Simulation summary

With r2SCAN on HSE06 geometries, we obtain for La_Hf-Nb_Hf in monoclinic HfO2 (charge -1, spin 1/2, about C1 symmetry, nucleus: Nb with 7 O at 1.97 to 2.27 Å, part of the defect and with the most spin) (remark: not checked against measurements) a C_Q(⁹³Nb) of -107 MHz.
With RPBE//r2SCAN+rVV10, we obtain for the etch step *Ru + *I → RuI(g) (the Ru is an adatom, and takes I from the terrace) on Ru(0001) bearing 1.0 terrace I per nm² (surface unit cell of 1.01 nm²) (remark: not checked against measurements; its electronic state is in doubt) a reaction energy with the products still adsorbed of 0.32 eV.
With r2SCAN+rVV10, we obtain for the band of the scissor of SiH2 bonded to two Si (one mode per cell) at the reacting site before the step SiH2* → Si* + H2(g) (bridging the two atoms of one dimer (Si and Si)) on Si(001)-2×1 without spectator adsorbates (2.4 nm² supercell) (remark: not checked against measurements) an infrared intensity per cell for polarization perpendicular to the surface of 62 km/mol.
Calculations on the gas-phase dissociative ionization e⁻ + IrCp(vtms) → Ir(vtms) + Cp⁺ + 2 e⁻ (vtms: vinyltrimethylsilane) with r2SCAN-D4//ωB97X-D3(BJ) (remark: not checked against measurements) yield an E_th (thermochemical, 0 K) of 12.35 eV.